Within DFT-LDA, Ge3O8Sn (space group C2/m, no. 12) (+1% [001] uniaxial strain) is found to have a hole mass (harmonic mean over directions) of 1.367 m_e, an energy relative to the unstrained cell of 0.507 meV/atom and a uniaxial stress, positive in tension of 1.763 GPa. Within PET-OMAD-S (machine-learned potential), rhombohedral perovskite GaLaO3 (remark: without LO-TO splitting) is found to have a top optical phonon of 665 cm-1. Within GGA-PBEsol, Hf2Zr3TiN6 (space group P3m1) (-3.6% biaxial strain in the (0001) plane) is found to have a lattice constant a of 3.055 Å, a lattice constant c of 15.99 Å, a density of 9.794 g/cm³, a mean distance to the nearest neighbour of 2.191 Å, a shortest distance from Hf to its first shell of neighbours of 2.187 Å and a longest distance from Hf to its first shell of neighbours of 2.201 Å. PdAu4Cu3Sn4 intermetallic (space group C2/m, no. 12) (-3.6% [001] uniaxial strain) was studied in GGA-PBE, where its density of states within about 0.4 eV of the Fermi level equals 0.340 states/eV per atom. Within revPBE, the lutetium ruthenium silicide Lu2Ru3Si5 (space group Ibam, no. 72) (constrained to the Lu2Co3Si5 lattice) is found to have a theoretical band gap of 0.00 eV. Within MACE-MPA-0 (machine-learned potential), GeSi3Ta2 (space group Amm2, no. 38) is found to have a volume of 15.0 Å³/atom. Within PET-MAD-S 1.6 (machine-learned potential), HfTi8 (space group Amm2) is found to have a bulk modulus of 104 GPa. Within mBJ+SOC, the lithium arsenide Li3As (space group P63/mmc, no. 194) is found to have a theoretical smallest direct gap of 2.550 eV. Na3As-type AsRb3 (space group P63/mmc, no. 194) was studied in r²SCAN (remark: without LO-TO splitting), where its top optical phonon equals 102 cm-1. An isolated sheet of tungsten rhenium sulfide WReS4 was studied in GGA-PBE, where its work function equals 4.33 eV. Within rigid-ion Morse (force field), GeO4Zr (space group I-4m2, no. 119) (remark: doubtful: it relaxed to a cell whose proportions differ from the given one's by over 8%) is found to have a shear modulus (Hill average) of 82.69 GPa, a Young's modulus (Hill average) of 220.1 GPa, an elastic constant C11 of 437.2 GPa, an elastic constant C12 of 125.2 GPa, an elastic constant C13 of 143.6 GPa and an elastic constant C33 of 285.5 GPa. CGe4Si3 (space group P3m1, no. 156) was studied in MS2, where its energy of formation equals 0.37 eV/atom. the yttrium nickel titanium oxide Y2NiTiO6 (space group P21/c, no. 14) was studied in PBE+U, where its energy of formation equals -3.35 eV/atom. the cesium potassium nickel fluoride CsK2Ni3F9 (space group R-3m, no. 166) was studied in r²SCAN, where its net moment equals 0.13 μB/atom. Be2Cd4Se3Te3 (space group P3m1, no. 156) was studied in HSE06@PBE, where its theoretical band gap equals 1.09 eV. Within BLYP, BiSeCl (space group Pnma) (at 1.5 GPa) is found to have a theoretical smallest direct gap of 1.758 eV.